DFT results

Q: What does optB88-vdW give for 1T-tantalum disulphide (+2.4% uniaxial strain along [11-20])?
A: The minimum optical phonon frequency ω_min at the Γ point (imaginary modes negative) is 200.5 cm^-1.

Task: estimate the DFT-r2SCAN result for manganese platinum bismuth antimonide (Mn4Pt4BiSb3) [P-43m].
Answer: minimum optical phonon frequency ω_min at the Γ point (imaginary modes negative) 72.15 cm^-1

Task: estimate the DFT-PBEsol result for gold aluminum sulfide (AuAlS2) [C2/c] (+0.75% biaxial strain in the (001) plane).
Answer: minimum optical phonon frequency ω_min at the Γ point (imaginary modes negative) 54.82 cm^-1

Task: estimate the PET-OMat-S (machine-learned potential) result for intermetallic MnGa [Cmcm] (+1.2% shear strain between [100] and [010]).
Answer: minimum optical phonon frequency ω_min at the Γ point (imaginary modes negative) 52.52 cm^-1